We ran a collision-limit estimate on CCSD(T)//PBE0-D3(BJ) on the gas-phase reaction Rh(C5Me5)(chd) → Rh(chd) + C5Me5 (chd: 1,3-cyclohexadiene) (remark: not checked against measurements; a structure keeps a stray imaginary mode) and found that its log10 of an upper bound on the high-pressure rate constant in s⁻¹ (200 °C) is -30.5, its log10 of an upper bound on the high-pressure rate constant in s⁻¹ (300 °C) is -21.4 and its log10 of an upper bound on the high-pressure rate constant in s⁻¹ (400 °C) is -15.1.
We ran PBE0-D3(BJ)//ωB97X-D3(BJ) on the reaction InCl₂(PH₃)(g) + e⁻ → InCl(PH₃)⁺(g) + Cl(g) + 2e⁻ (remark: not checked against measurements) and found that its thermochemical threshold energy at 0 K is 10.35 eV.
We ran r2SCAN+rVV10 on one H2O molecule in Ta₂O₅ with an amorphous structure (deepest energy well in a single cell, centered 2.19 Å from the closest atom of the undisturbed matrix, with a closest contact of 2.04 Å between H and O) (remark: not checked against measurements; a learned potential made the glass; for the intact gas, which may also react with the glass) and found that its solution energy (from the free gas, negative if bound) is -0.84 eV and its zero-point correction to the solution energy is 0.13 eV.
We ran ωB97M-V/C-PCM//B3LYP-D4 on the formation of SiH₃(NH₂) and SiHF(NH₂)₂ from HF and SiH(NH₂)₂(NHSiH₃) in aqueous solution (undissociated solutes at 1 mol L⁻¹ in pure water, no explicit solvent molecules) (remark: checked against only a few measurements) and found that its Gibbs energy of reaction at 25 °C is -84.4 kJ/mol.
When the first intermediate in the aqueous cleavage of the Si-N bond of Si(NH2)3-NH2 (a cluster model of silicon nitride) by water (helped by ethylenediamine) (3 further explicit waters, etchant at 1 mol/L, associative path; at this point: adduct) is calculated with ωB97M-V/SMD//B3LYP-D4, the Si-N Wiberg bond order (bond to the leaving group) is 0.57, the intrinsic atomic orbital charge on the central Si is 1.70 e, the intrinsic atomic orbital charge on the leaving N is -0.98 e and the Si-O Wiberg bond order (new bond) is 0.49.
We ran RPBE on rescaled PBEsol geometries on a self-supporting film (orientation (100), thickness 1.18 nm) of cubic Pt (space group #225) (at 300 K, for charge transport in the [011] direction in a slab of 6 atomic planes) (remark: not checked against measurements) and found that its ballistic conductance per width (Fermi level shifted by -0.2 eV) is 26.5 G₀/nm, its ballistic conductance per width (Fermi level shifted by -0.1 eV) is 24.9 G₀/nm, its ballistic conductance per width (Fermi level shifted by +0.1 eV) is 20.7 G₀/nm and its ballistic conductance per width (Fermi level shifted by +0.2 eV) is 19.2 G₀/nm.
When an In atom (bonded to 6 O at 2.10 to 2.50 Å) in amorphous indium gallium oxide with an atomic In:Ga ratio of 3:1 (non-defective cell, melt-quench realization 3) is calculated with LAK on r2SCAN geometries (remark: such values missed their lab check, which had only other elements; a learned potential made the glass), the quadrupole coupling C_Q of ¹¹⁵In is -181 MHz.
When one S atom filling a single Ni vacancy 0.7 Å beneath the Si-terminated (111) facet of NiSi₂ (optimized geometry has S off its nominal site) is calculated with RPBE on rescaled rev-vdW-DF2 geometries (remark: the same calculation in rev-vdW-DF2 missed its lab check on pure metals), the substitution energy (S taken from gaseous H2S minus H2, Ni returned to ferromagnetic solid Ni) is 1.20 eV and the segregation energy (from the like site 3.8 Å deep, negative if this site is favored) is -2.97 eV.
We ran r2SCAN+rVV10 on a top Ga atom (originally bonded to 3 F and 2 O) carrying 1 SCH3 (the surface has 1 F fewer) on fluorinated β-Ga₂O₃(010), θ(F) = 11.6 nm⁻² (cell area 1.37 nm²) (remark: the surface is metastable, as it has a lower form) and found that its Bader charge of the Ga atom is 1.91 e, its total Bader charge of the ligands is -0.24 e, its outward displacement of the Ga atom is 0.06 Å, its length of the Ga atom's shortest bond to the surface is 1.85 Å and its number of the Ga atom's remaining bonds to the surface is 4.
We ran harmonic transition-state theory on RPBE//rev-vdW-DF2 on cyclo[C(CC)CHCHC(CO)CHCH]* → cyclo[C(CC)CHCHCCHCH]* + CO* on the Ru(10-11) surface and found that its log10 of the forward rate constant in s⁻¹ (200 °C) is 9.0, its log10 of the forward rate constant in s⁻¹ (300 °C) is 10.1, its log10 of the forward rate constant in s⁻¹ (400 °C) is 10.8 and its log10 of the backward rate constant in s⁻¹ (300 °C, per site at unit coverages) is 6.1.
When gaseous CrI (name: chromium monoiodide) is calculated with CCSD(T)//ωB97X-D3(BJ) (remark: not checked against measurements; a ground state's spin is unsure), the adiabatic electron affinity is 1.37 eV.
We ran rev-vdW-DF2 on Ir(cyclo[CH2CH2CHCHCH2CHCHCH]) adsorbed on Al/Ir-terminated IrAl(110) and found that its net Bader charge on the adsorbate is -0.48 e, its work function change on adsorption (one adsorbate per 1.02 nm²) is -1.31 eV and its highest harmonic wavenumber of the adsorbate is 3049 cm-1.
When the P⁻ + Br channel of DEA to gaseous PBr is calculated with ωB97M-V//ωB97X-D3(BJ) (remark: not checked against measurements), the thermochemical threshold energy at 0 K is 1.97 eV.
We ran HISS on threefold-coordinated Si atom bonded to two N and one O, close to the Si₂N₂O/Si(001) interface (3.4 Å deep in a-Si₂N₂O, measured from interface 2) (remark: one site in one model; shallow levels aren't counted) and found that its stable charge across the gap of Si is 1 e.
We ran transition-state theory on r2SCAN+rVV10 on iodoethane adsorbed on clean tungsten (110) surface (A = 1.13 nm², P = 10 Pa) and found that its log10 of the equilibrium fractional coverage by the intact molecule, ignoring reactions (250 °C) is 0.0.
When interstitial Fe in monoclinic HfO2 (space group P21/c) (charge 0, spin 1, about C1 symmetry, nucleus: O with 1 Fe at 2.04 Å and 4 Hf at 2.16 to 2.32 Å, 2.04 Å from the atom with the most spin) is calculated with PBEsol on HSE06 geometries, the isotropic ¹⁷O hyperfine coupling a is -6.76 MHz, the axial ¹⁷O hyperfine coupling b (A∥ = a + 2b) is -0.72 MHz, the quadrupole coupling eQVzz/h of ¹⁷O is -2.35 MHz and the net spin on the atom (in its Voronoi cell) is 0.006 electrons.
We ran optB88-vdW//rev-vdW-DF2 on the reaction Mo((CH3)3CN)2(N(CH3)2)2(g) + NH3(g) → Mo(s) + 5 HCN(g) + 7 CH4(g) (remark: this method missed its lab check, putting depositions too far uphill) and found that its electronic reaction energy is 5.36 eV, its reaction free energy with each gas at 1 bar (200 °C) is -2.61 eV, its reaction free energy with each gas at 1 bar (300 °C) is -4.08 eV and its reaction free energy with each gas at 1 bar (400 °C) is -5.53 eV.
We ran HISS on a Ge atom occupying a N lattice site (GeN) in hexagonal GaN (net magnetization 0 μB (q = +5), 1 μB (q = +4), metastable geometry for q = +4) (remark: it has rearranged away from the named sites; the same atoms are lower as another defect; one charge is never the lowest (negative U); an unsure charge correction) and found that its mass-weighted displacement ΔQ between the charge states (+5/+4) is 5.60 amu^½ Å and its largest displacement of an atom between the charge states (+5/+4) is 0.46 Å.
We ran rev-vdW-DF2 on the bond scission of adsorbed Al(C₂H₅)₂ that gives Al(C₂H₅)* and C₂H₅* on the Al-terminated (100) surface of RuAl (remark: this method missed its lab check) and found that its activation barrier from the adsorbed reactant is 0.50 eV.
When a Cr atom occupying a Si lattice site (CrSi) in alpha-quartz SiO₂ (total spin moment of 2 μB in the 0 charge state and 3 μB in the -1 charge state) is calculated with HISS (remark: such values missed their lab check), the relaxation energy (charge 0, from the geometry of charge -1) is 1.73 eV, the Huang Rhys factor (charge 0, from the geometry of charge -1) is 56, the effective phonon energy (charge 0, along the 0/-1 configuration coordinate) is 26 meV, the relaxation energy (charge -1, from the geometry of charge 0) is 1.74 eV, the Huang Rhys factor (charge -1, from the geometry of charge 0) is 52 and the effective phonon energy (charge -1, along the 0/-1 configuration coordinate) is 29 meV.
We ran LAK on HfRhSi (space group Pnma) (r2SCAN structure, axes b < a < c) and found that its ballistic conductance per area (across the (001) plane) is 0.456 ×10¹⁵ S/m², its ballistic conductance per area (across the (100) plane) is 0.400 ×10¹⁵ S/m², its ballistic conductance per area (across the (010) plane) is 0.469 ×10¹⁵ S/m², its ballistic conductance per area (across the (110) plane) is 0.449 ×10¹⁵ S/m², its ballistic conductance per area (across the (101) plane) is 0.447 ×10¹⁵ S/m² and its ballistic conductance per area (across the (011) plane) is 0.480 ×10¹⁵ S/m².
When wurtzite-type Al₀.₆₇Sc₀.₃₃N with indium substituted on 16.7% of the cation sites (σ = 0, monodomain, single SQS configuration, Al₂₄Sc₁₆In₈N₄₈) is calculated with HSE (remark: not checked against measurements), the piezoelectric constant e33 is 2.21 C/m², the piezoelectric constant e31 is -0.67 C/m², the piezoelectric constant e15 is -0.26 C/m² and the piezoelectric constant e31,f of a clamped film is -2.00 C/m².
We ran HSE on Al on Ga's site next to a vacancy of Zn in InGaZnO4 (space group P2/m) (Ga and Zn ordered in rows, charge -1, spin 1/2, about C1 symmetry, nucleus: Ga with 4 O at 1.83 to 1.89 Å, 2.39 Å from the atom with the most spin) (remark: this charge is never the stable one; the isotropic part lacks core polarization) and found that its principal ⁶⁹Ga hyperfine value (smallest in size) is -53.3 MHz, its principal ⁶⁹Ga hyperfine value (middle in size) is -55.9 MHz and its principal ⁶⁹Ga hyperfine value (largest in size) is -57.1 MHz.
When a 1,3-cyclohexadiene overlayer on iridium(211) (1.82 nm² cell, chd: 1,3-cyclohexadiene) is calculated with r2SCAN+rVV10//rev-vdW-DF2 (remark: not checked against measurements; a forced packing, past saturation), the mean adsorption energy per adsorbate (negative if bound) (4.4 per nm²) is -1.34 eV.